Calculated properties

With self-consistent phonons (a learned potential corrected by r2SCAN+rVV10, on DFT's structure as the potential relaxed it when warm), we obtain for Cd12 Gd1 Hg2 Li1 S16 (I-42m, #121) (temperature: 300) a minimum static SCPH frequency in the supercell at 300 K with a machine-learned potential corrected to r2SCAN of 20 cm⁻¹, a SCPH static frequency of the lowest cell-doubling phonon at 300 K with an r2SCAN-corrected MLIP of 20 cm⁻¹, a static ω(Γ) of the lowest optical branch at T = 300 K (SCPH, ML potential corrected to r2SCAN) of 29 cm⁻¹, a SCPH anharmonicity parameter σ at T = 300 K with quantum nuclear motion, using an interatomic potential corrected to the r2SCAN level of 0.28, an equilibrium volume at 300 K (SCPH, r2SCAN-corrected MLIP) of 25.21 A^3/atom and a vibrational free energy F_vib at T = 300 K (SCPH, r²SCAN-corrected ML potential) of -31.0 meV per atom.
With self-consistent phonons (a learned potential corrected by r2SCAN, on DFT's structure as the potential relaxed it when warm), we obtain for Al1 In1 Rh1 Zr7 (P4/mmm, #123) (temperature: 300) a minimum static SCPH frequency in the supercell at 300 K with a machine-learned potential corrected to r2SCAN of 20 cm⁻¹, a SCPH static frequency of the lowest cell-doubling phonon at 300 K with an r2SCAN-corrected MLIP of 20 cm⁻¹, a static ω(Γ) of the lowest optical branch at T = 300 K (SCPH, ML potential corrected to r2SCAN) of 44 cm⁻¹, a SCPH anharmonicity parameter σ at T = 300 K with quantum nuclear motion, using an interatomic potential corrected to the r2SCAN level of 0.17, an equilibrium volume at 300 K (SCPH, r2SCAN-corrected MLIP) of 21.02 A^3/atom and a vibrational free energy F_vib at T = 300 K (SCPH, r²SCAN-corrected ML potential) of -31.1 meV per atom.